1. hydroxylated α-cristobalite SiO2(101) (single silanols, 4.9 OH/nm²), band of the symmetric C-H stretch of CH3 bonded to O (3 modes per cell) at the reacting site before the step O-Hf(OMe)3* + H2O → O-Hf(OH)(OMe)2* + MeOH (earlier: Hf(OMe)4 monomer binds at O-H and loses OMe as MeOH), 1.6 nm² cell: DFT-PBEsol (remark: such values missed their lab check in r2SCAN+rVV10) intensity-weighted mean harmonic frequency 2914 cm^-1
2. substitutional W on the Al site at the Σ7(321)[-111] symmetric tilt grain boundary in CsCl-type NiAl, 1.09 solute atoms per nm²: DFT (r2SCAN) (remark: not checked against measurements) energy of segregation from the same kind of site in bulk NiAl to the most stable site (negative if bound) -0.44 eV